First-principles data

| Compound | Space group | System | Method | Result |
|---|---|---|---|---|
| CaV2O6 | C2/m | In substituting for V, 1 in 6 | LDA | total magnetic moment per cell 0.000 Bohr magnetons; maximum local spin moment 0.000 Bohr magnetons |
| Sc3Pd2Al3Si(10-10) surface | P-62m | d_slab = 12.2 Å | r2SCAN+SOC | workfunction 3.52 eV |
| In6AlGaSe6S2 | P1 | - | HSE06+D3 | ρ 4.898 g/cm³; average nearest-neighbor distance ⟨dNN⟩ 2.515 Å; unit-cell edge length a 7.822 Å; cell length b 7.835 Å; lattice parameter c 8.738 Å; Ga–neighbour distance averaged over the 4 closest atoms 2.528 Å |
| beta-copper monoiodide | P-3m1 | two-dimensional (2D) nanosheet, 3L | LDA | harmonic mean of the directional hole effective masses 0.536 m_0 |
| disilver sulfide(100) surface | P212121 | d_slab = 8.8 Å | r2SCAN | average nearest-neighbor distance ⟨dNN⟩ 2.426 Å; film thickness (nucleus to nucleus) 8.246 Å; shortest nearest-neighbor distance 2.380 Å |
| Ga3Al2N3P2(11-20) surface | R3m | d_slab = 6.8 Å | EV93 | conduction band minimum below the vacuum level 3.53 eV |
| Hf4BiAsP2 | P-6m2 | Ti substituting for Hf (3-fold site), 1 in 16 | PBEsol | electronic DOS in a window of about ±0.4 eV centered on the Fermi energy 0.300 states/eV per atom |
| SrCa3Au2O4Cl2 | Pm | - | PBEsol | formation energy from the elements -2.17 eV per atom |